Simulation summary

Q: What does M05-2X give for As substituting for S (5-fold site) in Ba2SiO2S2 (P21/m) (1 in 8) (remark: doubtful)?
A: The theoretical maximum gap around the Fermi energy is 3.816 eV.

Task: estimate the GLLB-SC result for chalcopyrite copper aluminum disulfide.
Answer: theoretical maximum gap around the Fermi energy 3.848 eV and theoretical highest occupied to lowest unoccupied eigenvalue gap 3.848 eV
Experimentally, it has a band gap of 3.45 eV.

Task: estimate the PBE0 result for a Na substitutional on Bi in Bi₂Si₃O₉ (P6₃/m, hexagonal) (1 in 4) (remark: doubtful).
Answer: theoretical maximum gap around the Fermi energy 2.836 eV

Q: What does DFT-PBEsol give for a neutral vacant Pt site in a sheet of SnPt₂O₆ (27-atom cell)?
A: The theoretical maximum gap around the Fermi energy is 1.242 eV and the theoretical highest occupied to lowest unoccupied eigenvalue gap is 0.031 eV.